Simulation summary

zinc blende CdTe, Cd antisite on the Te site, charge +2, atom: Te with 4 Cd at 2.77 to 2.88 Å, 4.7 Å from the defect
functional: PBEsol ΔSCF on r2SCAN geometries
remark: such values missed their lab check, which had only other elements
core-level Te 3d binding-energy shift (relative to the perfect crystal): 0.53 eV

Ir(111), with a quarter layer of O in fcc hollows (2×2), C atom (bonded to 3 H and C) of intact adsorbed (1,5-cyclooctadiene)(ethylcyclopentadienyl)iridium, coverage 0.98 per nm²
functional: RPBE ΔSCF on r2SCAN+rVV10 geometries
remark: its lab check passed, but had no case like this; the hole is probably overscreened in this small cell
core-level C 1s binding energy (from the Fermi level, calibrated to one measured line): 285.07 eV

amorphous 1:3:2 indium-gallium-zinc oxide, Ga atom (bonded to 4 O; 3.10 Å from the defect) at interstitial H (charge -1; as a hydroxyl; nearest metals Ga at 2.3 Å, Zn at 2.4 Å, Zn at 2.7 Å, In at 2.8 Å and Ga at 2.8 Å)
functional: r2SCAN meta-GGA
remark: such values missed their lab check; a learned potential made the glass; metals trap two of the electrons, and in HSE06 such forms are almost never as stable as charge +1; includes a lasting rearrangement of the glass
quadrupole coupling C_Q of ⁷¹Ga: 11.5 MHz
field-gradient asymmetry η: 0.84

m-HfO2, pair made of Ta incorporated on the Hf sublattice and Sr incorporated on the Hf sublattice, charge -1, atom: Ta with 7 O at 1.90 to 2.25 Å, part of the defect
functional: r2SCAN ΔSCF
remark: such values missed their lab check, which had only other elements; the frozen core may make Ta's shifts 10 to 20% too large
core-level Ta 4f binding-energy shift (relative to Ta on Hf's site at charge +1): -0.63 eV
initial-state part of the Ta 4f shift (relative to Ta on Hf's site at charge +1): -0.66 eV
final-state (screening) part of the Ta 4f shift (relative to Ta on Hf's site at charge +1): 0.03 eV

Co(0001) (clean surface), surface Co atom (bonded to 9 Co, and to O and C of the adsorbate; level with the adsorbate-free surface's top heavy atom; one of 2 alike) beside the adsorbed product of the step Mo(CO)6 → Mo(CO)5* + CO*, adsorbed at a surface density of 1.19 × 10¹⁴ per cm²
functional: PBEsol ΔSCF on r2SCAN+rVV10 geometries
remark: its lab check passed, but had no case like this; its calibration, in a metal, may not carry over; the product may have lower forms; about the mean of a spin-split line
core-level Co 2p3/2 binding energy (from the Fermi level, calibrated to one measured line): 778.26 eV

monoclinic ZrO2 in No. 14, pair made of Nb incorporated on the Zr sublattice and Hf incorporated on the Zr sublattice, charge -1, spin 1, about C1 symmetry, nucleus: Nb with 7 O at 2.11 to 2.28 Å, part of the defect and with the most spin
functional: HSE06 hybrid DFT
remark: transition-metal guests' couplings missed their lab check; much of the isotropic part may be the PAW potential's error; the PAW potential put a test molecule's isotropic part far off; the orbital term is left out, and may be large
isotropic ⁹³Nb hyperfine coupling a: -252 MHz

fluorinated hexagonal (wurtzite) ZnO(10-10) with a surface F density of 11.9 nm⁻², F atom (bonded to 2 Zn of the surface; one of 3 alike) of reacted NF3 (split into NO (with O from the slab, with no bond to the surface) and 3 × F (on Zn)), adsorbed at a surface density of 0.75 × 10¹⁴ per cm²
functional: r2SCAN on r2SCAN+rVV10 geometries
remark: the surface is metastable, as it has a lower form; other products may be lower
Bader charge of F (ground state): -0.75 e
Bader charge of F (with the core hole, counting its charge): -0.03 e
adsorbate's gain of Bader electrons with the core hole (which overstates the charge transfer): 0.33
range of the initial-state F 1s shifts over the like atoms (highest less lowest): 0.31 eV

cleavage of the Si–O bond in Si(CH3)(OH)2-OSiH3, a molecular model of low-k organosilicate glass, by the HF2⁻ ion in water, no additional explicit waters, 1 M etchant, associative pathway
functional: LC-ωPBE-D3(BJ)/SMD//B3LYP-D4
remark: this method missed its lab check; the change with temperature is unreliable; with so few waters the barrier may be far off
log10 of the Eyring rate per bond in s⁻¹ (80 °C, 1 mol/L of etchant): 4.6

substitutional Ru–V_Ni pair diffusion along the Σ3 (111)[1-10] symmetric tilt grain boundary in CsCl-type NiAl
functional: r2SCAN meta-GGA
remark: not checked against measurements; a lower path may exist
migration barrier (along [1-10]): 3.26 eV
migration barrier (along [11-2]): 3.26 eV
migration barrier in the easiest direction minus the bulk's: -0.27 eV
migration barrier in the easiest direction minus the bulk's, plus the segregation energy: -0.62 eV

amorphous oxide of Ga and Zn in the atomic ratio 2:1, Ga atom (with a share of the trapped electrons; neighbours O at 1.91, 1.93 and 1.94 Å; nearest metal Ga at 2.65 Å; 1.49 Å from the defect) at an O vacancy (charge 0; the missing O was bonded to 2 Ga and 1 Zn; nearest metals Ga at 1.4 Å, Ga at 1.5 Å, Zn at 2.1 Å, Zn at 3.1 Å and Ga at 3.1 Å)
functional: r2SCAN meta-GGA
remark: not checked against measurements; a learned potential made the glass; with the core hole its sign may differ
initial-state Ga 1s binding-energy shift (relative to its element's mean in the defect-free film): 0.45 eV
initial-state Ga 1s binding-energy shift (relative to the same atom without the defect): 0.11 eV

HF-facilitated hydrolytic rupture of the boron–fluorine bond of [BF3-F]⁻ under aqueous conditions, explicit solvation by 3 extra waters, 1 molar etchant, direct channel, not via an adduct
functional: PBE0-D3(BJ)/SMD//B3LYP-D4
remark: this method missed its lab check; the change with temperature is unreliable
log10 of the Eyring rate per bond in s⁻¹ (80 °C, 1 mol/L of etchant): -10.0

bond-breaking step that turns adsorbed CH3CHCH3 into adsorbed CH3CHCH2 plus hydrogen adatom on N/Ti-terminated TiN(100)
functional: optB88-vdW//rev-vdW-DF2
remark: the same calculation in rev-vdW-DF2 missed its lab check
activation barrier from the adsorbed reactant: 1.22 eV